Simulation summary

* monoclinic Si3CGe2 (No. 8), Ge-site As (site 4 of 4), As doping level: 25%: rev-vdW-DF2 near-Fermi-level density of states (DOS, window half-width ≈ 0.4 eV) 0.187 states/eV per atom
* TiTaAl4 (Amm2), neutral Al vacancy (site 4 of 4), 36-atom cell: rSCAN near-Fermi-level density of states (DOS, window half-width ≈ 0.4 eV) 0.421 states/eV per atom
* rock-salt indium monoselenide, In-site Sb, 1 out of 16: DFT-PBEsol near-Fermi-level density of states (DOS, window half-width ≈ 0.4 eV) 0.446 states/eV per atom
* monoclinic Nb2Hf4C3N3 (No. 6): DFT-PBE near-Fermi-level density of states (DOS, window half-width ≈ 0.4 eV) 0.252 states/eV per atom
* orthorhombic TaGaLiS4 (No. 74): DFT-PBEsol near-Fermi-level density of states (DOS, window half-width ≈ 0.4 eV) 0.325 states/eV per atom
* rhombohedral Al3Mo3Ti (No. 146), Ti-site vanadium, 1 out of 5: optB88-vdW near-Fermi-level density of states (DOS, window half-width ≈ 0.4 eV) 0.765 states/eV per atom
* monoclinic ordered Hf0.75Ti0.25Se2 (No. 12): DFT (LDA) near-Fermi-level density of states (DOS, window half-width ≈ 0.4 eV) 0.217 states/eV per atom
* orthorhombic Ga4Ag (No. 68): optB88-vdW near-Fermi-level density of states (DOS, window half-width ≈ 0.4 eV) 0.347 states/eV per atom
* orthorhombic platinum silicide, neutral Si self-interstitial, 32-atom supercell: DFT-PBEsol near-Fermi-level density of states (DOS, window half-width ≈ 0.4 eV) 0.326 states/eV per atom
* hexagonal SnAuLi (No. 194): AM05 near-Fermi-level density of states (DOS, window half-width ≈ 0.4 eV) 0.278 states/eV per atom
* tetragonal HgPt5P (No. 123): DFT-r2SCAN near-Fermi-level density of states (DOS, window half-width ≈ 0.4 eV) 0.427 states/eV per atom
* TiSb2 (I4/mcm), Mg substituting for Ti, 1 in 8: DFT-r2SCAN near-Fermi-level density of states (DOS, window half-width ≈ 0.4 eV) 0.433 states/eV per atom
* NbMoAl10 (P312): DFT-PBE (remark: doubtful) near-Fermi-level density of states (DOS, window half-width ≈ 0.4 eV) 0.315 states/eV per atom
* rhombohedral NbZrCN (No. 160), N-site S, S doping level: 25%: DFT-r2SCAN near-Fermi-level density of states (DOS, window half-width ≈ 0.4 eV) 0.226 states/eV per atom
* cubic AlAgLi2 (No. 216), neutral Li-site vacancy (next to 4 Ag and 4 Li), 32-atom supercell: DFT-PBEsol near-Fermi-level density of states (DOS, window half-width ≈ 0.4 eV) 0.331 states/eV per atom
* tetragonal LiNiO2 (lithium nickel oxide) (No. 141), Li-site Zn, 1 out of 8: DFT-r2SCAN near-Fermi-level density of states (DOS, window half-width ≈ 0.4 eV) 0.296 states/eV per atom
* monoclinic ordered ReS1.25Se0.75 (No. 6): BLYP near-Fermi-level density of states (DOS, window half-width ≈ 0.4 eV) 0.300 states/eV per atom
* trigonal TiS2 (titanium disulfide) (No. 164), neutral interstitial H atom, 27-atom supercell: DFT (LDA) (remark: doubtful) near-Fermi-level density of states (DOS, window half-width ≈ 0.4 eV) 0.265 states/eV per atom
* Pt3PdSi4 (Pm), As substituting for Si (site 3 of 4), 1 in 16: DFT-r2SCAN near-Fermi-level density of states (DOS, window half-width ≈ 0.4 eV) 0.250 states/eV per atom
* CuPt-type GaAs0.5Sb0.5: PBE+D3 near-Fermi-level density of states (DOS, window half-width ≈ 0.4 eV) 0.038 states/eV per atom
* K2WCl6 (Fm-3m), neutral H interstitial, 36-atom cell: DFT-PBEsol near-Fermi-level density of states (DOS, window half-width ≈ 0.4 eV) 0.762 states/eV per atom
* trigonal PtTiSe4 (No. 164): LDA (VWN) near-Fermi-level density of states (DOS, window half-width ≈ 0.4 eV) 0.320 states/eV per atom
* rhombohedral Fe6LiGe4 (No. 166): DFT (LDA) near-Fermi-level density of states (DOS, window half-width ≈ 0.4 eV) 0.817 states/eV per atom, spin polarization near the Fermi level -54.39 %, highest spin moment of any atom 1.531 μB
* trigonal TaTiTe4 (No. 164), Ti-site Mn, 1 out of 4: TPSS near-Fermi-level density of states (DOS, window half-width ≈ 0.4 eV) 0.571 states/eV per atom, spin polarization near the Fermi level 0.48 %, M_tot per cell 2.52 μB, highest spin moment of any atom 2.998 μB
* rhombohedral Ni3CoSi4 (No. 146), Co-site Mn, 1 out of 4: DFT-PBEsol near-Fermi-level density of states (DOS, window half-width ≈ 0.4 eV) 0.324 states/eV per atom
* Hf2ZrSe3Te3, As substituting for Te (site 1 of 3) in a sheet, 11.1% As: DFT-r2SCAN near-Fermi-level density of states (DOS, window half-width ≈ 0.4 eV) 0.129 states/eV per atom
* hexagonal AlCu (No. 187), Cu-site Li, 1 out of 18: DFT-r2SCAN near-Fermi-level density of states (DOS, window half-width ≈ 0.4 eV) 0.231 states/eV per atom
* Si3GeSn2 (P3m1): DFT-PBE (remark: doubtful) near-Fermi-level density of states (DOS, window half-width ≈ 0.4 eV) 0.094 states/eV per atom
* orthorhombic ruthenium diboride, neutral B self-interstitial, 24-atom supercell: DFT (LDA) near-Fermi-level density of states (DOS, window half-width ≈ 0.4 eV) 0.282 states/eV per atom
* G-phase Ni16Ti6Ge7, Ti-site Hf, 1 out of 6: AM05 near-Fermi-level density of states (DOS, window half-width ≈ 0.4 eV) 0.697 states/eV per atom
* NiAs-type chromium antimonide (No. 194), (11-20) slab, 8.0 Å thick film: DFT-PBEsol near-Fermi-level density of states (DOS, window half-width ≈ 0.4 eV) 0.603 states/eV per atom, spin polarization near the Fermi level 40.21 %, highest spin moment of any atom 3.478 μB
* Sc3Ta3AlGaN2 (Amm2): DFT-PBEsol near-Fermi-level density of states (DOS, window half-width ≈ 0.4 eV) 0.529 states/eV per atom, mixing energy relative to Sc3Ta3Al2N2 and Sc3Ta3Ga2N2 in the Amm2 structure 15.06 meV per atom